Calculations on F on C's site next to vanadium (V, which isn't a vacancy) on Si's site in 4H-SiC (P63mc) (4H polytype, charge +1, spin 3/2, on the hexagonal site of C and the quasi-cubic site of Si, about C1 symmetry, nucleus: V with 3 C at 2.00 to 2.04 Å and 1 F at 2.05 Å, part of the defect and with the most spin) with DD-PBE0 on HSE06 geometries (remark: not checked against measurements; this charge is never the stable one; a state with opposed spins is lower; the ground state is unsure; the sign means little, as η is near 1) yield a C<sub>Q</sub>(⁵¹V) of -5.77 MHz.
Calculations on a substitutional vanadium impurity at the Si site in sinoite (Si<sub>2</sub>N<sub>2</sub>O) (charge 0, spin 1/2, about C1 symmetry, nucleus: V with 1 O at 1.75 Å and 3 N at 1.84 to 1.85 Å, part of the defect and with the most spin) with PBEsol on HSE06 geometries (remark: not checked against measurements) yield a C<sub>Q</sub>(⁵¹V) of -5.68 MHz.
Calculations on vanadium (V, which isn't a vacancy) on Y's site in cubic Y2O3 (Ia-3) (charge -1, spin 3/2, on the Y site with 6 O at a mean 2.28 Å, about S6 symmetry, nucleus: V with 6 O at 2.27 Å, part of the defect and with the most spin) with PBEsol on HSE06 geometries (remark: not checked against measurements) yield a C<sub>Q</sub>(⁵¹V) of -0.25 MHz.
Calculations on vanadium (V, which isn't a vacancy) on Sn's site in rutile SnO2 (P42/mnm) (charge 0, spin 1/2, about D2h symmetry, nucleus: V with 6 O at 1.95 to 1.97 Å, part of the defect and with the most spin) with hybrid DFT (HSE06) (remark: not checked against measurements) yield a C<sub>Q</sub>(⁵¹V) of -9.15 MHz and an asymmetry of the EFG tensor of 0.23.
With DD-PBE0 on HSE06 geometries, we obtain for vanadium (V, which isn't a vacancy) on Zr's site in monoclinic ZrO2 (P21/c) (charge 0, spin 1/2, about C1 symmetry, nucleus: V with 6 O at 1.76 to 2.35 Å, part of the defect and with the most spin) (remark: not checked against measurements) a C<sub>Q</sub>(⁵¹V) of -9.93 MHz.